Computed values

| compound | symmetry | system | functional | remark | substitutional energy [eV] |
|---|---|---|---|---|---|
| Ti4Co7Ge6 | Im-3m | germanium-site bismuth, 1/12 substitution | DFT (PBEsol) | - | 2.48 |
| Mg3CrN4 | Pmn21 | O substituting for N (site 2 of 3), 1 in 16 | DFT (r2SCAN) | - | -3.10 |
| Ti5Cu | Cmmm | copper-site platinum, 1/6 substitution | optPBE-vdW | doubtful: it includes the strain energy of another functional's geometry | -1.98 |
| Mg2Rh6C | Fm-3m | Ge substituting for C, 1 in 4 | DFT (LDA) | doubtful: it includes the strain energy of another functional's geometry | 1.96 |
| ZnC | P-3m1 | carbon-site boron, 1/18 substitution | HSE06+D3(BJ) | - | 0.06 |
| tetragonal BaMoO4 | - | molybdenum-site cadmium, 1/4 substitution | hybrid DFT (HSE06) | - | 11.99 |
| Be12Fe | I4/mmm | iron-site titanium, 1/4 substitution | DFT (r2SCAN) | doubtful | -2.28 |
| 1T-HfTe2 | P-3m1 | hafnium-site iridium, 1/9 substitution | optPBE-vdW | - | 2.43 |